Simulation summary

According to PBEsol, polar orthorhombic (Pca21) HfO2 with Gd on 6.25% of the cation sites and compensating vacancies on 1.56% of the O sites ((111) film at +2% biaxial strain, one quasi-random Hf30Gd2O63 cell, uniform polarization reversal with the polar and spacer layers swapping roles) (remark: not checked against measurements; another path to the same state is lower) has a ferroelectric switching barrier of 68.5 meV per formula unit.

According to HISS + transition-state theory with r²SCAN prefactors, H interstitial in an amorphous Ga-Sn mixed oxide (Ga:Sn = 1:1 by moles of metal) (mean over sites) (remark: a learned potential made the glass; not checked against measurements) has a log10(k/s⁻¹) for the lowest-barrier proton transfer between O atoms at 100 °C, q = +1 of 4.1, a log10(k/s⁻¹) for the lowest-barrier proton transfer between O atoms at 250 °C, q = +1 of 6.6 and a log10(k/s⁻¹) for the lowest-barrier proton transfer between O atoms at 400 °C, q = +1 of 8.0.